{"formula": "an As dangling bond (backed by three Ga) with added H near the interface of HfO2 on GaAs(110)", "case": "0.9 Å into the GaAs from interface 1, the upper (110) face of GaAs against HfO2", "xc": "r2SCAN meta-GGA", "remark": "one site in one model; a lower structure may be missing; not checked against measurements", "binding energy (positive if bound) relative to interstitial H 6.4 Å into the GaAs (Fermi level at the VBM of GaAs) [eV]": 0.91, "binding energy (positive if bound) relative to interstitial H 6.4 Å into the GaAs (Fermi level at mid-gap of GaAs) [eV]": 0.91, "binding energy (positive if bound) relative to interstitial H 6.4 Å into the GaAs (Fermi level at the CBM of GaAs) [eV]": 0.28}